First-principles data

Crystal, Symmetry, Case, Theory, Remark, Result
η-AuSn4, Ccce, +3% uniaxial strain along [100], PBEsol, without LO-TO splitting, ω_max(Γ) 138 1/cm
TiZrGe2Si2, F222, -, LDA (VWN), -, DOS within ~0.2 eV of EF 0.372 states/eV per atom
Zr2CoRh, P4/mmm, -, MACE-MPA-0 (machine-learned potential), -, G_Hill 30.85 GPa; E_Hill 86.29 GPa; C11 183.9 GPa; C12 119.2 GPa; C13 123.5 GPa; C33 173.3 GPa
La2GdPb9, P-3m1, -, HISS, -, total magnetic moment per atom 0.61 Bohr magnetons per atom
MgPb4SSe4, R3m, -, r2SCAN+rVV10+SOC, -, orientationally averaged effective hole mass (harmonic average) 0.654 m_0
PtZr3SSe7, P3m1, -, HSE06+D3(BJ), -, calculated lowest direct bandgap 1.019 eV
Cs2Rb2AuI2Cl, P2/m, -, PBEsol, -, G_Hill 5.30 GPa; E_Hill 13.73 GPa; highest Γ-point phonon frequency of the simulation cell 113.7 1/cm; ΔE_mix vs. P2/m Rb4AuI2Cl and P2/m Cs4AuI2Cl 7.699 meV per atom; Poisson's ratio (Voigt–Reuss–Hill average) 0.296; polycrystalline longitudinal sound velocity 2.099 km s⁻¹
VSn3, I4/mmm, -, HSE06, doubtful: the cell is unstable against strain in DFT, C11 61.90 GPa; C12 70.21 GPa; C13 46.93 GPa; C33 92.87 GPa; C44 17.61 GPa